Computed values

BEEF-vdW run on GaAl5P5As (space group P3m1), Si substituting for Al (site 4 of 5), 1 in 20 (remark: doubtful) finished: total spin moment ms of the cell = 0.108 μB, largest local magnetic moment (spin contribution) = 0.013 μB